First-principles data

(0001)-oriented beta-Si$_3$N$_4$ with surface concentrations of 6.0 NH$_2$/nm2 and 6.0 NH/nm2, reaction N-H* + N-Sn(NMe2)3* → (N)2Sn(NMe2)2* + HNMe2 (later ligand exchange; following N-H* + Sn(NMe2)4 → N-Sn(NMe2)3* + HNMe2; the grafted Sn is bonded to one NH of the surface), periodic cell with a 1.50 nm² cross section | r²SCAN+rVV10 (remark: may be largely strain) | newly formed Sn–N bond distance in the final state 2.05 angstrom